Calculated properties

According to r2SCAN, a substitutional Sb impurity next to a substitutional Au impurity in Si-I (ground-state structure at each charge state q) (remark: the spin is unsure) has a relaxation volume (charge +1, Fermi level at the valence band top) of 15.1 Å³, a relaxation volume (charge +1, Fermi level at the conduction band bottom) of 12.3 Å³, a slope of the formation energy with tensile biaxial strain in the (001) plane (charge +1, Fermi level at the valence band top, minimum over orientations) of -134 meV/%, a slope of the formation energy with tensile biaxial strain in the (001) plane (charge +1, Fermi level at the valence band top, maximum over orientations) of -80 meV/%, a slope of the formation energy with tensile strain under uniaxial stress along [110] (charge +1, Fermi level at the valence band top, minimum over orientations) of -97 meV/% and a slope of the formation energy with tensile strain under uniaxial stress along [110] (charge +1, Fermi level at the valence band top, maximum over orientations) of 8 meV/%.
At the r2SCAN level, N on P's site next to O on P's site in zinc-blende GaP (space group F-43m) (charge 0, Cs symmetry, local vibrational mode: the 5th highest of 5) shows a share of the mode's kinetic energy (on the defect's O) of 0.82, a share of the mode's kinetic energy (on a Ga 2.01 Å from the defect's O, the higher in share of 2 such) of 0.02, a share of the mode's kinetic energy (on a Ga 2.01 Å from the defect's O, the lower in share of 2 such) of 0.02 and an angle of the motion from a ⟨110⟩ direction (for the defect's O) of 0 degrees.
At the r2SCAN+rVV10 + transition-state theory with a kT/h prefactor level, a Si dangling bond back-bonded to three Si atoms near the HfO$_2$/Si(001) interface (0.6 Å into the Si from interface 1, the upper (001) face of Si against HfO2, total charge 0, reaction: Si-F + H2O → Si-OH + HF) (remark: one path at one site in one model; the bonds that change differ from those named; an end point may not be fully relaxed; not checked against measurements) shows a log10 of the zero-point-corrected forward rate per second (at 125 °C) of 1.3 and a log10 of the zero-point-corrected forward rate per second (at 400 °C) of 6.3.
According to ωB97M-V//r2SCAN+rVV10, the ligand transfer O* + SOBr2 → O-SOBr* + Br*, which hands Br to a top Si atom (originally bonded to 4 O) on a-SiO$_2$ with 1.4 free OH/nm² (simulation cell with a 1.45 nm² cross-section parallel to the surface) (remark: not checked against measurements; a lower path may exist; one patch of a glass that a learned potential made; the barrier may be largely the molecule's release from another site; the site is in a strained three-membered ring; the surface is metastable, as it has a lower form) has an activation barrier (from the adsorbed state) of 2.08 eV, a transition-state energy (relative to the separated reactants) of 1.14 eV, a reverse barrier of 2.36 eV and an overall barrier (largest rise from any state to a later one) of 2.08 eV.
According to HSE06 on r2SCAN+rVV10 geometries, the tetragonal (P42/nmc) phase of HfO$_2$ doped with Gd on 6.25% of cation sites, with 1.56% of the O sites vacant for charge compensation (epitaxially strained to the (001) plane of the polar phase at +2% biaxial strain, in its own lowest-energy orientation, single Hf$_{30}$Gd$_2$O$_{63}$ SQS) (remark: the same calculation in r2SCAN+rVV10 missed its lab check; the tetragonal cell is distorted, and is tetragonal only on average) has an energy relative to the polar Pca21 film of 4.6 meV per formula unit.
At the ωB97X-D3(BJ) level, gaseous Si(OMe)3(Me-amd)⁺ (doublet, cation of: (N,N'-dimethylacetamidinato)trimethoxysilane) shows a Si-O distance (center to ligand) of 1.609 Å, a shortest Si-N distance (center to ligand) of 1.809 Å, a longest Si-N distance (center to ligand) of 3.986 Å, a N-Si-N angle of 16 degrees, a smallest N-Si-O angle of 96 degrees and a largest N-Si-O angle of 117 degrees.
At the r2SCAN level, Mg at the coincidence interface of Rh(111) with bcc Ta(110) (one solute atom per 0.75 nm², with Ta strained -0.4% and -2.4% to fit a 6:5 surface-cell match at 19.5° rotation) (remark: this method missed its lab check; an idealized interface, with no sites tried inside the Ta; the host has moments that may be an artifact; the conductor would break within itself first) shows a Rice-Wang change in the work of separation per solute atom (negative if embrittling) (solute on the Ta fracture surface) of 0.53 eV and a change in the work of separation per area (solute on the Ta fracture surface) of 0.11 J/m².
According to transition-state theory on r2SCAN+rVV10 with PBEsol's prefactor, a single H adatom on Zr(0001) (remark: this method missed its lab check on barriers; the slab's magnetism may be an artefact) has a rate per path of hopping in the easiest direction (25 °C) of 1.4e+08 s⁻¹, a rate per path of hopping in the easiest direction (100 °C) of 1.5e+09 s⁻¹, a rate per path of hopping in the easiest direction (250 °C) of 2.2e+10 s⁻¹ and a rate per path of hopping in the easiest direction (400 °C) of 1e+11 s⁻¹.
According to r2SCAN+rVV10, polar Pca2₁ HfO$_2$ with cation-site fractions of 6.25% Ba and 12.5% Nb (0 GPa, one Hf$_{26}$Nb$_4$Ba$_2$O$_{64}$ quasirandom supercell, spatially uniform +P to −P switching, tetragonal pathway) has a mean travel of the anions relative to the cations of 0.591 Å and an effective charge of an anion over its travel of -1.92 e.
According to optB88-vdW//rev-vdW-DF2, splitting of chemisorbed CH$_2$CCH into adsorbed CH$_2$CC and a hydrogen adatom on Al-terminated Ni$_2$Al$_3$(10-11) (remark: not checked against measurements) has a reaction energy (each species adsorbed separately) of 0.44 eV.
At the r2SCAN level, an O atom (bonded to 4 Zn; to 3 Zn without the defect; 2.88 Å from the defect) at an O vacancy holding two H (charge 0; as two H on metals; the missing O was bonded to 3 In and 1 Zn; nearest metals In at 2.0 Å, In at 2.1 Å, Zn at 2.5 Å, In at 2.6 Å and Zn at 3.2 Å) in amorphous phase of In-Ga-Zn-O with 2:1:3 cation stoichiometry (remark: not checked against measurements; a learned potential made the glass; with the core hole its sign may differ) shows an initial-state O 1s binding-energy shift (relative to its element's mean in the defect-free film) of 0.20 eV and an initial-state O 1s binding-energy shift (relative to the same atom without the defect) of 0.18 eV.
According to transition-state theory on PBEsol, a single Zr atom adsorbed at an A-type, square-microfaceted step of Rh(111) (remark: the same calculation in r2SCAN+rVV10 missed its lab check on barriers; the prefactor is assumed, and may be tenfold off) has a rate per path of descending the step by exchange (25 °C) of 270000 s⁻¹, a rate per path of descending the step by exchange (100 °C) of 6.7e+06 s⁻¹, a rate per path of descending the step by exchange (250 °C) of 2.6e+08 s⁻¹ and a rate per path of descending the step by exchange (400 °C) of 2e+09 s⁻¹.
According to PW6B95-D3(BJ)//ωB97X-D3(BJ), the abstraction reaction RuF₅ + GeH₃ → RuF₄ + GeH₃F in the gas phase (remark: the same calculation in ωB97M-V missed its lab check on transition metals' reaction enthalpies) has a reaction enthalpy at 298 K of -278.3 kJ/mol.
According to r2SCAN+rVV10, a gain peak (mostly the O-H stretch of hydrogen-bonded OH bonded to two Hf and Mo) in the infrared difference spectrum (after less before, reacting groups only, field normal to the surface, 20 cm-1 line width) of the step N-H* + MoO2Cl2 → N-MoO2Cl* + HCl on aminated monoclinic HfO$_2$(001) with 3.8 bridging NH$_2$ and 3.8 bridging OH per nm² (cell covering 1.1 square nanometres) (remark: such values missed their lab check in r2SCAN+rVV10; the product may have lower forms) has a harmonic wavenumber of 3613 cm-1.
According to r2SCAN molecular dynamics, the recoil ejection of Cl from the surface of initially bare Al(110), then modified (added Cl: 4.4 per nm²) (kick along the outward normal to the Cl atom, which has 1 Cl-Al bond to the surface and is outermost, 0.90 nm² cell at 0 K) (remark: not checked against measurements) has an outward kinetic energy left to the Cl once it has escaped (estimated after a recoil of 4.973 eV) of 0.04 eV and an outward kinetic energy left to the Cl once it has escaped (estimated after a recoil of 5.577 eV) of 0.95 eV.
At the level of a mean-field microkinetic model on rev-vdW-DF2 (worse than guessing on published processes), thermal ALD of CoSi2 on Co/Si-terminated CoSi2(110) from CoH(PF3)4, then SiH4, then H2 (doses: 10 Pa for 2 s then 100 Pa for 10 s then 100 Pa for 10 s, with 5 s purges) (remark: this model missed its lab check; growth from the precursor alone may be false; some by-products' volatility is assumed; no growth of CoSi2; that may be false, as this functional puts deposition too far uphill; not yet steady) shows a net Co growth per cycle (100 °C) of 0.0067 atoms/nm² and a net Si growth per cycle (100 °C) of 0.013 atoms/nm².
At the HSE06 on r2SCAN geometries level, an additional zinc atom in the amorphous La$_2$Si$_2$O$_7$ matrix (q = +2, midgap Fermi level, mean over the most stable site in each supercell) (remark: not checked against measurements; a learned potential made the glass) shows a solution energy (against a free Zn atom) of -1.95 eV.
At the r2SCAN level, a Ga atom (bonded to 4 O; 3.64 Å from the defect) at interstitial H (charge +1; as a hydroxyl; nearest metals Ga at 2.4 Å, Zn at 2.5 Å, In at 2.6 Å, In at 2.8 Å and Zn at 3.4 Å) in amorphous phase of In-Ga-Zn-O with 1:4:1 cation stoichiometry (remark: such values missed their lab check; a learned potential made the glass) shows a quadrupole coupling C_Q of ⁷¹Ga of 17.1 MHz and a field-gradient asymmetry η of 0.56.
According to rev-vdW-DF2, SiH2I2 adsorbed on Ru/Si-terminated CsCl-type RuSi(110) precovered with 2.1 tmm per nm² (0.97 nm² cell, tmm: trimethylenemethane) (remark: the surface itself rearranges; the layer rearranges into a higher form than its reference, and a lower one may exist; it may split as it lands) has a net Bader charge on the adsorbate of -0.10 e, a work function change on adsorption of 0.39 eV and a highest harmonic wavenumber of the adsorbate of 1779 cm-1.
At the binary-encounter-Bethe (BEB) theory on Hartree-Fock orbitals with an ωB97M-V threshold level, gaseous GeH3Br (name: bromogermane) (remark: this method missed its lab check) shows a peak total electron-impact ionization cross section of 8.83 Å².
According to r2SCAN, the recoil ejection of AlCl3 from the surface of reconstructed OH-terminated amorphous Al₂O₃ after addition of HCl at 5.4 per nm² (whole AlCl₃ group kicked along the outward surface normal, 1 Al–O bond to the surface, group's Al atom 1.57 Å below the topmost atom, 1.11 nm² cell, 0 K) (remark: a learned potential made the glass) has a length of its Al-O bond to the surface (before the kick) of 1.79 Å, a mean Al-Cl bond length within the group (before the kick) of 2.15 Å, a total Bader charge of the group (before the kick) of 0.00 e, a Bader charge of the kicked Al (before the kick) of 2.41 e and a mean Bader charge of the O bonded to it (before the kick) of -1.66 e.
At the r2SCAN on HSE06 geometries level, a N dopant on an O site next to an Al dopant on an In site in bixbyite In$_2$O$_3$ (space group Ia-3) (charge +2, spin 1/2, on the In site with 6 O at a mean 2.19 Å, about C1 symmetry, nucleus: In with 5 O at 2.16 to 2.19 Å and 1 N at 2.53 Å, 2.53 Å from the atom with the most spin) shows a quadrupole coupling eQVzz/h of ¹¹⁵In of 146 MHz and a net spin on the atom (in its Voronoi cell) of -0.004 electrons.
According to ωB97X-D3(BJ), the vapor-phase oxidative addition (OA) step Pt(CH$_3$)$_2$(CO) + H$_2$O → PtH(CH$_3$)$_2$(OH)(CO) (remark: a species has a lower, rearranged form) has a O-H distance (broken bond, in the product) of 3.37 Å, a O-H Mayer bond order (broken bond, in the product) of 0.06, a Pt-O distance (new bond in the product) of 1.98 Å, a Pt-O Mayer bond order (new bond in the product) of 0.77, a Pt-H distance (new bond in the product) of 1.53 Å and a Pt-H Mayer bond order (new bond in the product) of 0.84.
According to r2SCAN+rVV10, the band of the C-H stretch of CH2 bonded to C and Ir (mixed with the antisymmetric C-H stretch of CH3 bonded to C; the higher in wavenumber of 2 such; one mode per cell) at the reacting site after the step ZnEt* → Zn* + Et* (earlier: ZnEt2 dissociates at its bond to Et) on clean Ir(111) (cell covering 1.0 square nanometres) (remark: not checked against measurements; noisy force constants; the product may have lower forms) has an infrared intensity (per cell, field normal to the surface) of 0.2 km/mol.